When Nb8Ni3Pt [C2/m] is calculated with optPBE-vdW, the volume is 16.1 Å³ per atom.
We ran PET-OMat-S (machine-learned potential) on Ag2Te2Se [C2/m] and found that its volume is 27.0 Å³ per atom.
We ran HSE06 on MgAc2O4 [I4/mmm] and found that its volume is 14.5 Å³ per atom.
When RaAgPoF [P4/nmm, tetragonal] is calculated with PET-MAD-S 1.6 (machine-learned potential), the volume is 28.6 Å³ per atom.